According to harmonic transition-state theory on rev-vdW-DF2, the reaction Ni(CH2CHCH2)(Cp)* → Ni(CH2CHCH2)* + (Cp)* on Al/Ni-terminated NiAl(110) precovered with 2.1 CH3CH(CH2)CH3 per nm² (0.94 nm² cell) (remark: this method missed its lab check on clean surfaces' barriers; DFT didn't follow the whole path; may be too fast, as any rise to the separated fragments isn't counted) has a log10 of the forward rate constant in s⁻¹ (200 °C) of 3.9, a log10 of the forward rate constant in s⁻¹ (300 °C) of 5.4, a log10 of the forward rate constant in s⁻¹ (400 °C) of 6.5 and a log10 of the reaction probability per collision from the gas (300 °C, if the layer doesn't block it) of -5.9.
According to RPBE//rev-vdW-DF2, the reaction cyclo[CH(Si)CHCHCHCH]* → (Cp)* + Si* on Si-terminated HfSi(210) (axes b < c < a) (remark: not checked against measurements) has a reaction energy (each species adsorbed separately) of -0.85 eV.
At the TASK level, V_O near the a-La2O3/a-HfO2 interface (site in the amorphous La2O3 film, 4.9 Å off interface 1, CN = 4 (La)) (remark: one site in one model; the defect moves or rebonds away from this site; not converged with the cell's size; a lower structure may be missing; the same calculation in HSE06 missed its lab check) shows a transition level above valence band of amorphous La2O3 (+2/+1) of 3.41 eV.
According to r²SCAN+rVV10, the reaction Y-O + HCl → Y-Cl + H-O of one molecule with one Y-O bond in glassy Y2O3 (for one 2.19 Å Y–O bond chosen for its low-energy transition state, attacked Y coordinated by 6 O, leaving O by 3 Y, Y–O–Y angles 113° and 124° to that bond) (remark: a learned potential made the glass) has a calculated gap of the cell at Γ (before the molecule comes) of 4.20 eV.
According to r²SCAN molecular dynamics, one impact of a neutral 50 eV Ar atom on rearranged amorphous Si3N4 with NH2 and NH groups (incidence angle 75° to the normal, impact parameters 0.93 Å (H, 0.8 Å below the top) and 1.55 Å (N, 1.4 Å below the top), 0 K) (remark: one trajectory, not a mean; a learned potential made the glass) has a greatest recoil energy of any of the slab's H atoms of 1.52 eV.
At the r2SCAN level, an O atom (bonded to 1 In and 4 Zn; to 1 In and 3 Zn without the defect; 2.82 Å from the defect) at an O vacancy (charge 0; the missing O was bonded to 1 Ga and 3 Zn; nearest metals Zn at 1.2 Å, Ga at 1.4 Å, Zn at 3.0 Å, Zn at 3.2 Å and Ga at 3.2 Å) in amorphous phase of In-Ga-Zn-O with 1:3:2 cation stoichiometry (remark: such values missed their lab check; a learned potential made the glass; includes a lasting rearrangement of the glass) shows a quadrupole coupling C_Q of ¹⁷O of 2.56 MHz and a field-gradient asymmetry η of 0.44.
At the binary-encounter-Bethe (BEB) theory on G0W0 levels//ωB97X-D3(BJ) level, gaseous SH(NEtMe) (name: (ethylmethylamido)hydridosulfur) (remark: not checked against measurements) shows an electron-impact ionization rate coefficient (Maxwellian electrons, kT = 2 eV) of 4.5e-16 m³/s, an electron-impact ionization rate coefficient (Maxwellian electrons, kT = 3 eV) of 3.4e-15 m³/s, an electron-impact ionization rate coefficient (Maxwellian electrons, kT = 5 eV) of 2.2e-14 m³/s and an electron-impact ionization rate coefficient (Maxwellian electrons, kT = 10 eV) of 1.1e-13 m³/s.
At the transition-state theory on r²SCAN+rVV10 with RPBE's prefactor level, a single Mg adatom at a close-packed step of Ni(100) (remark: this method missed its lab check on barriers) shows a rate per path of hopping along the step's foot (25 °C) of 2.2e+08 s⁻¹, a rate per path of hopping along the step's foot (100 °C) of 1.5e+09 s⁻¹, a rate per path of hopping along the step's foot (250 °C) of 1.4e+10 s⁻¹ and a rate per path of hopping along the step's foot (400 °C) of 4.8e+10 s⁻¹.
At the LAK on r²SCAN geometries level, an In atom (bonded to 6 O at 2.09 to 2.25 Å) (the lower in coupling of 2 such) in a-InGaO (In:Ga = 3:1) (defect-free, melt-quenched sample 6) (remark: such values missed their lab check, which had only other elements; a learned potential made the glass) shows a quadrupole coupling C_Q of ¹¹⁵In of -109 MHz.
At the B3LYP-D4/C-PCM level, the first intermediate in the aqueous cleavage of the Si-N bond of Si(NHSiH3)(NH2)2-NH2 (a cluster model of silicon nitride) by two HF (3 further explicit waters, etchant at 1 mol/L, its parts already together, associative path; at this point: adduct) shows a Si-N distance (bond to the leaving group) of 2.004 Å, a Si-F distance (new bond) of 1.725 Å and an angle between the new bond and the bond to the leaving group of 178 degrees.
At the r2SCAN level, a free-standing 0.44 nm diameter [110] nanowire of RhSi (P213) (8 atoms per repeat, as Rh4Si4) (remark: partly reconstructed from the ideal cut; magnetic here, unlike the bulk, perhaps spuriously) shows a mean change in bond length on relaxing from the ideal cut of 0.7 %.
According to LC-ωPBE-D3(BJ)/SMD//B3LYP-D4, the attack of H3PO4(aq) that breaks the Si–N bond of Si(NH2)3-NH2 (a cluster representing silicon nitride) (1 M etchant, no further explicit water, associative path) (remark: this method missed its lab check) has a Gibbs energy of the reactant complex relative to the separated reactants (25 °C) of -41.4 kJ/mol, a Gibbs energy of the first transition state relative to the separated reactants (Si-O forms and H transfer, 25 °C) of -19.0 kJ/mol, a Gibbs energy of the intermediate relative to the separated reactants (adduct, 25 °C) of -106.2 kJ/mol, a Gibbs energy of the second transition state relative to the separated reactants (Si-N breaks, 25 °C) of -65.9 kJ/mol and a Gibbs energy of the product complex relative to the separated reactants (25 °C) of -119.4 kJ/mol.
According to HSE06-D3(BJ)//r²SCAN+rVV10 with a CCSD(T) cluster correction, the etch step (*Si)(*SiH)2SiH + NF2(g) → (*Si)(*SiH)2Si• + NHF2(g) (NF2• taking H) on H-terminated Si(110) (one H per surface Si atom) (cell area 1.25 nm²) (remark: this method missed its lab check on barriers; semilocal DFT tends to lower or remove radicals' barriers) has an activation barrier (from the adsorbed state) of 0.70 eV, a transition-state energy (relative to the separated reactants) of 0.60 eV, a reverse barrier (from the adsorbed products) of 0.65 eV and an overall barrier (largest rise from any state to a later one, desorption included) of 0.70 eV.
According to CCSD(T)//ωB97X-D3(BJ), the gas-phase dissociative ionization e⁻ + Si(iBu)F3 → SiF3 + iBu⁺ (rearranged) + 2 e⁻ (remark: not checked against measurements) has a thermochemical threshold energy at 0 K of 10.83 eV.
At the G0W0@ωB97X-D3(BJ)//ωB97X-D3(BJ) level, gaseous SnFCl (name: chlorofluorotin) (remark: not checked against measurements) shows a binding energy of occupied level 2 (counted from the highest, with levels of like energy grouped) of 11.8 eV, a binding energy of occupied level 3 (counted from the highest, with levels of like energy grouped) of 11.9 eV, a binding energy of occupied level 4 (counted from the highest, with levels of like energy grouped) of 13.8 eV, a binding energy of occupied level 5 (counted from the highest, with levels of like energy grouped) of 14.0 eV, a binding energy of occupied level 6 (counted from the highest, with levels of like energy grouped) of 14.2 eV and a binding energy of occupied level 7 (counted from the highest, with levels of like energy grouped) of 16.7 eV.
At the RPBE on r²SCAN geometries level, Hf on Ru's site in amorphous Ru46W28N26 (mean over sites) (remark: not checked against measurements; a learned potential made the glass; the glass settled further at some sites; only 2 sites gave a value) shows a substitution energy (against bulk Hf and bulk Ru) of -1.60 eV.